Computed values

formula & system & theory & remark & result \\
\hline
a-InGaZnO4 (low density, 5.53 g/cc) & Ga atom (bonded to 4 O; 3.88 Å from the defect) at an O vacancy (charge 0; the missing O was bonded to 2 Ga and 2 Zn; nearest metals Ga at 1.2 Å, Zn at 1.8 Å, Zn at 1.9 Å, Ga at 2.6 Å and Ga at 2.9 Å) & HSE06 on r2SCAN geometries & such values missed their lab check; a learned potential made the glass & C_Q (e²qQ/h) of ⁷¹Ga -7.8 MHz \\
W(C2H4)F5* → WF5* + C2H4* on W(110) & - & RPBE//rev-vdW-DF2 & this method puts whole depositions too far uphill; a bond is so stretched that an adsorbate may be little more than its pieces & surface reaction energy ΔE, each adsorbate in its own cell -1.33 eV \\
single gas-phase pair of neutral Nb and Bi atoms & lowest electronic state found, spin-unrestricted & scalar-relativistic MP2 & unlike r2SCAN's & twice the total spin projection (2S_z) at 1.3 Å 0.00; twice the total spin projection (2S_z) at 1.4 Å 0.00; twice the total spin projection (2S_z) at 2 Å 0.00; twice the total spin projection (2S_z) at 2.2 Å 0.00; twice the total spin projection (2S_z) at 2.4 Å 0.00 \\
surface reaction CH3N(CH2)CH2O* + O* ⟶ CH3N(CH2)CHO* + OH* on the Cu(111) slab & - & r2SCAN+rVV10//rev-vdW-DF2 & the same calculation in rev-vdW-DF2 missed its lab check & energy barrier measured from the isolated adsorbed reactants 0.68 eV \\